Simulation summary

Task: estimate the r²SCAN+rVV10 result for BiSiTe3 in R-3.
Answer: C15 6.0 GPa

Task: estimate the r²SCAN result for CuIr2Sc3 in Cmmm.
Answer: C11 240 GPa, C12 90.0 GPa, C13 103 GPa, C22 243 GPa, C23 103 GPa and C33 241 GPa

Q: What does r²SCAN give for Co3Si in Cmcm?
A: The C11 is 337 GPa, the C12 is 217 GPa, the C13 is 181 GPa, the C22 is 321 GPa, the C23 is 118 GPa and the C33 is 368 GPa.

Q: What does r²SCAN give for Pd2Mg5Y in Immm?
A: The C11 is 69.7 GPa, the C12 is 46.8 GPa, the C13 is 60.7 GPa, the C22 is 104 GPa, the C23 is 38.0 GPa and the C33 is 94.0 GPa.